Computed values

## Cu4Dy3Sn4 (space group Immm), (011) surface
RPBE results
RPBE molecular adsorption energy of NH3: -0.87 eV